| Crystal | System | Functional | Remark | ⁷¹Ga QCC (C_Q) [MHz] |
|---|---|---|---|---|
| amorphous indium gallium oxide with an atomic In:Ga ratio of 1:5 | Ga atom (bonded to 4 O; 3.48 Å from the defect) at interstitial H (charge -1; as H on metal; nearest metals Ga at 1.5 Å, Ga at 2.7 Å, Ga at 2.9 Å, In at 3.2 Å and Ga at 3.3 Å) | HSE06 on r2SCAN geometries | such values missed their lab check; a learned potential made the glass; usually not the lowest form at this charge; includes a lasting rearrangement of the glass | -11.9 |